DFT results

According to r2SCAN on HSE06 geometries, the Ag_Zr defect in monoclinic ZrO₂ (space group P2₁/c) (charge 0, spin 1/2, about C1 symmetry, nucleus: Zr with 7 O at 2.08 to 2.18 Å, 2.08 Å from the atom with the most spin) (remark: a lower, rearranged state exists; the isotropic part is numerically unsure by about 3 MHz; the isotropic part lacks core polarization; in a test radical the isotropic part was over 25% off the all-electron value) has an isotropic ⁹¹Zr hyperfine coupling a of 13.2 MHz.

According to r2SCAN on HSE06 geometries, Y_Hf-Hᵢ in HfZrO₄ (space group Pc) (polar orthorhombic phase, Hf and Zr in alternate (001) planes, charge -1, spin 1/2, about C1 symmetry, nucleus: Zr with 7 O at 2.03 to 2.30 Å, 3.55 Å from the atom with the most spin) (remark: hardly checked against measurements for such a metal; this charge is never the stable one; much of the isotropic part may be the PAW potential's error; the isotropic part is numerically unsure by about 3 MHz; the orbital term is left out, and may be large; the isotropic part lacks core polarization; in a test radical the isotropic part was over 25% off the all-electron value) has an isotropic ⁹¹Zr hyperfine coupling a of -9.69 MHz.

At the PBEsol on HSE06 geometries level, Zn_Ga-Zr_Ga in monoclinic Ga₂O₃ (charge +1, spin 1/2, on the Ga site with 4 O at a mean 1.84 Å and the Ga site with 6 O at a mean 2.00 Å, about C1 symmetry, nucleus: Zr with 6 O at 1.97 to 2.21 Å, part of the defect, 4.67 Å from the atom with the most spin) (remark: the isotropic part is numerically unsure by about 3 MHz; the isotropic part lacks core polarization) shows an isotropic ⁹¹Zr hyperfine coupling a of 0.34 MHz.

At the r2SCAN on HSE06 geometries level, Zr on Al's site next to Zr on Al's site in alpha-Al2O3 (space group R-3c) (charge +1, spin 1/2, about D3 symmetry, nucleus: Zr with 6 O at 2.02 to 2.16 Å, part of the defect and with the most spin, mean of 2 alike) (remark: hardly checked against measurements for such a metal; much of the isotropic part may be the PAW potential's error; the isotropic part is numerically unsure by about 3 MHz; the orbital term is left out, and may be large; the isotropic part lacks core polarization; in a test radical the isotropic part was over 25% off the all-electron value) shows an isotropic ⁹¹Zr hyperfine coupling a of 18.1 MHz.

According to HSE06, Zr on Si's site next to interstitial F in α-quartz SiO2 (space group P3221) (charge 0, spin 1/2, about C1 symmetry, nucleus: Zr with 4 O at 1.91 to 2.16 Å and 1 F at 2.07 Å, part of the defect, 2.16 Å from the atom with the most spin) (remark: the isotropic part is numerically unsure by about 3 MHz; the isotropic part lacks core polarization) has an isotropic ⁹¹Zr hyperfine coupling a of 15.2 MHz.

At the DD-PBE0 on HSE06 geometries level, Si on Hf's site next to Zr on Hf's site in HfO2 (space group Pca21) (charge +1, spin 1/2, about C1 symmetry, nucleus: Zr with 7 O at 2.00 to 2.71 Å, part of the defect, 2.71 Å from the atom with the most spin) (remark: the isotropic part is numerically unsure by about 3 MHz; the electron may be partly the host's own; the isotropic part lacks core polarization) shows an isotropic ⁹¹Zr hyperfine coupling a of 2.35 MHz.

According to PBEsol on HSE06 geometries, La_Zr-Y_Zr in zircon-type ZrSiO₄ (charge 0, spin 1, about C1 symmetry, nucleus: Zr with 8 O at 2.05 to 2.30 Å, 2.12 Å from the atom with the most spin) (remark: the defect's images may have set the spin's place; the isotropic part is numerically unsure by about 3 MHz; the isotropic part lacks core polarization) has an isotropic ⁹¹Zr hyperfine coupling a of 3.75 MHz.